DFT results

When Mg4ZnSe5 [R3m] (-1.5% uniaxial strain along [1-100]) is calculated with HSE06 hybrid DFT, the mean transverse strain ε_trans is 0.490 %.
When D019 Fe3Ga [P6_3/mmc] ([0001] axis strained uniaxially by -0.8%) is calculated with GGA-PBEsol, the mean transverse strain ε_trans is 0.170 %.
We ran r2SCAN meta-GGA on Na2Bi2O2SSe [P4mm] ([001] axis strained uniaxially by -0.75%) and found that its mean transverse strain ε_trans is 0.167 %.
When SnSi7 [P3m1] ([1-100] axis strained uniaxially by -1.6%) is calculated with r2SCAN meta-GGA, the mean transverse strain ε_trans is 0.358 %.